Simulation summary

With LAK on r2SCAN geometries, we obtain for a Ga atom (neighbours O at 1.81, 1.86, 1.88 and 1.90 Å; H at 2.10 Å; nearest metal Zn at 2.97 Å; 2.1 Å from the defect) at interstitial H (charge 0; as H on metal; nearest metals Zn at 1.7 Å, Ga at 2.1 Å, Zn at 2.8 Å, Ga at 3.2 Å and In at 3.4 Å) in amorphous InGaZnO4 (cooled at 3 K/ps) (remark: a learned potential made the glass; the isotropic part lacks core polarization; this form is never the stable one in HSE06) a ⁶⁹Ga isotropic hyperfine coupling constant of -99.0 MHz, a smallest-magnitude principal value of the ⁶⁹Ga hyperfine tensor of -95.0 MHz, an intermediate-magnitude ⁶⁹Ga A-tensor principal component of -100 MHz and a ⁶⁹Ga hyperfine coupling Azz (largest-magnitude principal value) of -102 MHz. With DFT-r2SCAN, we obtain for a Ga atom (neighbours O at 1.84, 1.89, 1.91, 1.91 and 2.30 Å; nearest metal Ga at 2.79 Å; 4.67 Å from the defect) at an O vacancy holding one H (charge 0; as H on metal; the missing O was bonded to 3 Ga; nearest metals Ga at 1.7 Å, Ga at 2.0 Å, Ga at 2.2 Å, Ga at 3.0 Å and Ga at 3.4 Å) in amorphous Ga2O3 (remark: not checked against measurements; a learned potential made the glass; this method's Ga and In couplings were 30 to 70% too small in two measured radicals; the isotropic part lacks core polarization; this form is never the stable one in HSE06) a ⁶⁹Ga isotropic hyperfine coupling constant of 97.0 MHz, a smallest-magnitude principal value of the ⁶⁹Ga hyperfine tensor of 94.0 MHz, an intermediate-magnitude ⁶⁹Ga A-tensor principal component of 94.0 MHz and a ⁶⁹Ga hyperfine coupling Azz (largest-magnitude principal value) of 103 MHz.